Compound, Symmetry, System, Theory, Remark, Result
CaAg2TeSe4, Imma, "neutral Te-on-Ca antisite, 32-atom cell", LDA, -, "near-Fermi-level density of states (DOS, window half-width ≈ 0.4 eV) 0.289 states/eV per atom"
YMnRuC2, "I-4m2, tetragonal", -, HSE12s, doubtful: it relaxed to a cell whose proportions differ from the given one's by over 8%, "near-Fermi-level density of states (DOS, window half-width ≈ 0.4 eV) 0.249 states/eV per atom; spin polarization near the Fermi level 18.47 %; max. atomic spin moment ms 3.486 μ_B"
CaY2ZrP4, "P2/m, monoclinic", "Zr-site Nb (Nb_Zr), 1 out of 4", MS-B86bl, -, "near-Fermi-level density of states (DOS, window half-width ≈ 0.4 eV) 0.173 states/eV per atom"
HfTi4C5, I4/m, "Ta substituting for Ti, 1 in 12", LDA, -, "near-Fermi-level density of states (DOS, window half-width ≈ 0.4 eV) 0.189 states/eV per atom"
SrPd2In, "P63/mmc, hexagonal", "neutral Ar in an interstitial position (Ar_i), simulation box of 32 atoms", HSE12, -, "near-Fermi-level density of states (DOS, window half-width ≈ 0.4 eV) 0.349 states/eV per atom"
Hf6Al2N, "Fm-3m, cubic", "neutral H in an interstitial position (H_i), simulation box of 36 atoms", HSE06, -, "near-Fermi-level density of states (DOS, window half-width ≈ 0.4 eV) 0.585 states/eV per atom"
Sr4AuZn3, "Pmm2, orthorhombic", "neutral Xe in an interstitial position (Xe_i), simulation box of 32 atoms", HSE06, -, "near-Fermi-level density of states (DOS, window half-width ≈ 0.4 eV) 0.631 states/eV per atom"
Zr3C2, "R-3m, rhombohedral", "neutral H in an interstitial position (H_i), simulation box of 35 atoms", HSE06, -, "near-Fermi-level density of states (DOS, window half-width ≈ 0.4 eV) 0.399 states/eV per atom"
V6MoAl, "Pm-3, cubic", "neutral Mo-on-vanadium antisite (Mo_V), simulation box of 32 atoms", PBEsol, -, "near-Fermi-level density of states (DOS, window half-width ≈ 0.4 eV) 1.013 states/eV per atom"
Ti2Pt3S5Se5, "P1, triclinic", "Ti-site Sc (Sc_Ti) (next to 3 S and 3 Se), 1 out of 4", rVV10, -, "near-Fermi-level density of states (DOS, window half-width ≈ 0.4 eV) 0.238 states/eV per atom"
LaIr2GeP, P4/nmm, -, HSE06, -, "near-Fermi-level density of states (DOS, window half-width ≈ 0.4 eV) 0.364 states/eV per atom"
Sc2Pd5Al, Pbam, "Pt substituting for Pd (next to 2 Al, 7 Pd and 4 Sc), 1 in 20", HSE06, -, "near-Fermi-level density of states (DOS, window half-width ≈ 0.4 eV) 0.407 states/eV per atom"
Ti2Pt2Cu2InAl, "P-4m2, tetragonal", "Ti-site Hf (Hf_Ti) (14-fold site), 1 out of 8", r2SCAN+SOC, -, "near-Fermi-level density of states (DOS, window half-width ≈ 0.4 eV) 0.394 states/eV per atom"
Pt2Ni2GeSi, "P4mm, tetragonal", "neutral Ge-on-Ni antisite (Ge_Ni), simulation box of 24 atoms", PBEsol, -, "near-Fermi-level density of states (DOS, window half-width ≈ 0.4 eV) 0.409 states/eV per atom"
Au2Bi3, "P63/mmc, hexagonal", "Au-site Ag (Ag_Au), 1 out of 12", LDA, -, "near-Fermi-level density of states (DOS, window half-width ≈ 0.4 eV) 0.388 states/eV per atom"
TaCo2, Fd-3m, "Re substituting for Co, 1 in 16", optB88-vdW, -, "near-Fermi-level density of states (DOS, window half-width ≈ 0.4 eV) 1.375 states/eV per atom; spin polarization near the Fermi level -3.92 %; max. atomic spin moment ms 0.203 μ_B"
Sc4CuTe, "P21/m, monoclinic", "Te-site P (P_Te), 12.5% P-doped", HSE06, -, "near-Fermi-level density of states (DOS, window half-width ≈ 0.4 eV) 0.681 states/eV per atom"
RuSn2, "I4/mcm, tetragonal", "Sn-site Pt (Pt_Sn), 1 out of 16", optB88-vdW, -, "near-Fermi-level density of states (DOS, window half-width ≈ 0.4 eV) 0.652 states/eV per atom"
SrPd4In, "F-43m, cubic", "neutral Pd-on-Sr antisite (Pd_Sr), simulation box of 24 atoms", r2SCAN+rVV10, doubtful, "near-Fermi-level density of states (DOS, window half-width ≈ 0.4 eV) 0.626 states/eV per atom"
Sc5Co2Te, "Fmmm, orthorhombic", -, HSE06, -, "near-Fermi-level density of states (DOS, window half-width ≈ 0.4 eV) 0.623 states/eV per atom"
RuRh2Al3, "P4/mmm, tetragonal", -, LDA, -, "near-Fermi-level density of states (DOS, window half-width ≈ 0.4 eV) 0.314 states/eV per atom"
SrZnGa, P63/mmc, "Cd substituting for Zn, 1 in 8", PBEsol, -, "near-Fermi-level density of states (DOS, window half-width ≈ 0.4 eV) 0.622 states/eV per atom"
AuInBi, "P3m1, trigonal", -, r2SCAN+SOC, -, "near-Fermi-level density of states (DOS, window half-width ≈ 0.4 eV) 0.390 states/eV per atom"
Sc2SbSe, "Pnma, orthorhombic", "Sb-site Mo (Mo_Sb), 1 out of 8", PBEsol, -, "near-Fermi-level density of states (DOS, window half-width ≈ 0.4 eV) 0.480 states/eV per atom"